Calculated properties

crystal & space group & case & theory & result \\
\hline
NbZnAl(110) & Imma & terminated by a half-occupied layer of Nb over ZnAl & r2SCAN meta-GGA & outer atoms move out from slab middle (Nb) -0.35 Å \\
Y$_{2}$PdAu(100) & P2$_{1}$/m & terminated by 2 Y over PdAu & r2SCAN meta-GGA & outer atoms move out from slab middle (Y) -0.11 Å \\
anticotunnite dimagnesium silicide(001) & - & terminated by Mg over Si & r2SCAN meta-GGA & outer atoms move out from slab middle (Mg) -0.24 Å \\
Zn$_{2}$Sn$_{2}$SbAs$_{3}$(100) & C2 & terminated by a half-occupied layer of As over ZnSn & r2SCAN+rVV10 & outer atoms move out from slab middle (As) 0.07 Å \\
Mg$_{3}$In(10$\bar{1}$1) & P6$_{3}$/mmc & terminated by 2 Mg over MgIn & r2SCAN meta-GGA & outer atoms move out from slab middle (Mg) -0.08 Å \\
Rb$_{2}$TeSe$_{2}$(110) & Cmc2$_{1}$ & terminated by Rb over Se and Te & r2SCAN+rVV10 & outer atoms move out from slab middle (Rb) -0.04 Å \\
InSbS$_{3}$(101) & Pnma & terminated by Sb over S and S & r2SCAN+rVV10 & outer atoms move out from slab middle (Sb) -0.20 Å \\
ScCu2Si2 & I4/mmm & (103) surface, ending in Cu over Si & r2SCAN meta-GGA & outer atoms move out from slab middle (Cu) -0.29 Å \\
MnP-type nickel monosilicide(011) & - & terminated by Si over Ni & r2SCAN meta-GGA & outer atoms move out from slab middle (Si) -0.14 Å \\
NaNbS$_{2}$(10$\bar{1}$4) & P6$_{3}$/mmc & terminated by S over S & r2SCAN meta-GGA & outer atoms move out from slab middle (S) -0.04 Å \\
Sr$_{2}$Ru$_{2}$Ge$_{2}$N(001) & C2/m & terminated by Sr over Ge & r2SCAN meta-GGA & outer atoms move out from slab middle (Sr) -0.09 Å \\
BaSm$_{2}$PtO$_{5}$(101) & P4/mbm & terminated by Sm over 2 O & r2SCAN meta-GGA & outer atoms move out from slab middle (Sm) -0.27 Å \\
potassium metaarsenate(001) & P2$_{1}$2$_{1}$2$_{1}$ & terminated by O over K & r2SCAN meta-GGA & outer atoms move out from slab middle (O) -0.15 Å \\
BiIn$_{3}$Te$_{2}$(001) & I4/mmm & terminated by Te over In & r2SCAN+rVV10 & outer atoms move out from slab middle (Te) 0.16 Å \\
Ti$_{5}$VC$_{3}$(010) & C2/m & terminated by 3 Ti over Ti$_{4}$V$_{2}$C$_{6}$ & r2SCAN meta-GGA & outer atoms move out from slab middle (Ti) -0.13 Å \\
Ta$_{2}$Ru(101) & I4/mmm & terminated by a half-occupied layer of Ru over Ta & r2SCAN meta-GGA & outer atoms move out from slab middle (Ru) -0.34 Å \\